Simulation summary

At the RPBE level, TiNb2C3 (010) (space group Immm, no. 71) (remark: on (010), next to C and Ti) shows a dissociative adsorption barrier of gas-phase H2 (RPBE) of 0.807 eV, a H2 dissociation TS energy (RPBE) of 0.81 eV and a RPBE dissociative adsorption energy of H2 (adjacent fragments) of 0.77 eV.
At the r²SCANh level, Sr20Au7SbO32 (space group I-42m, no. 121) (remark: the magnetic order is undecided) shows a largest local moment of 0.19 Bohr magnetons and a spontaneous magnetization of 0.03 T.
According to r²SCAN, against HSE06's band edges, a sodium-for-strontium substitution in Ruddlesden–Popper Sr4Ti3O10 has a donor ionisation energy (EC − ED) of 2.78 eV, an ionization energy of the deepest defect level, measured from the nearer band edge of 0.58 eV, an acceptor level above the VBM of 0.58 eV, a classical carrier capture barrier ΔEb of 0.72 eV and an acceptor PL peak energy of 1.79 eV.
At the r²SCAN level, Mn5Co (space group Cmmm, no. 65) shows a largest local moment of 3.62 Bohr magnetons, a spontaneous magnetization of 0.00 T and an absolute DOS spin polarization at EF of 0.00 %.